First-principles data

AlIn4N3P2 [R3m] / PW91 / density of states within about 0.2 eV of the Fermi level: 0.074 states/eV per atom
HfN2Ti [P4/mmm] / PBE / density of states within about 0.2 eV of the Fermi level: 0.404 states/eV per atom / mean Fermi velocity: 7.418 10⁵ m/s
antiperovskite InNSc3 [Pm-3m], (001) in-plane biaxial strain of +0.5% / PBE / density of states within about 0.2 eV of the Fermi level: 0.500 states/eV per atom / energy relative to the unstrained cell: 0.653 meV/atom / mean in-plane stress, positive in tension: 1.152 GPa
Br2MnS2Ti [Pmm2] / LDA / density of states within about 0.2 eV of the Fermi level: 0.605 states/eV per atom / spin polarisation near the Fermi level: 5.49 % / largest spin moment on one atom: 3.804 μB
HfN3TiV [P3m1], (11-20) in-plane biaxial strain of +0.8% / PBEsol (remark: doubtful) / density of states within about 0.2 eV of the Fermi level: 0.517 states/eV per atom
BiTaS2Se2 [Cm], -3% uniaxial strain along [010] / PBE / density of states within about 0.2 eV of the Fermi level: 0.312 states/eV per atom
Be5Sc [P6/mmm] / TPSS / density of states within about 0.2 eV of the Fermi level: 0.276 states/eV per atom
CrHTa [Amm2] / PBEsol / density of states within about 0.2 eV of the Fermi level: 0.606 states/eV per atom / mean Fermi velocity: 3.800 10⁵ m/s
HfSi [Cmmm] / PW91 / density of states within about 0.2 eV of the Fermi level: 0.410 states/eV per atom
HgSbS2 [R-3m] / PBE / density of states within about 0.2 eV of the Fermi level: 0.510 states/eV per atom / mean Fermi velocity: 6.107 10⁵ m/s
Pt2SSe2Te [P3m1] / LAK / density of states within about 0.2 eV of the Fermi level: 0.510 states/eV per atom
mitrofanovite Pt3Te4 [R-3m], +1.6% biaxial strain in the (0001) plane / LDA / density of states within about 0.2 eV of the Fermi level: 0.344 states/eV per atom / energy relative to the unstrained cell: 5.909 meV/atom / mean in-plane stress, positive in tension: 2.618 GPa